Formula	Space group	System	Method	EA [eV]
Ba2BiInSe5 (barium bismuth indium selenide)	Cmc21, No. 36	(100) surface, a half-occupied layer of Ba2BiInSe5 termination above Ba2BiInSe5, from the bulk band edges	r2SCAN+rVV10	3.47
lanthanum orthophosphate (LaPO4)	P6222, No. 180	(21-30) surface, O (out of LaPO6) termination above O, a half-occupied layer of La2P2O2, O, LaPO5 (out of LaPO6) and O, from the bulk band edges	r²SCAN	2.00
IrP3O9(01-1) surface	P-1, No. 2	O termination above P, from the bulk band edges	HSE	4.16
indium molybdate (In2Mo3O12)	Pbcn, No. 60	(010) surface, 4 O termination above Mo and 2 Mo, from the bulk band edges	r²SCAN	5.61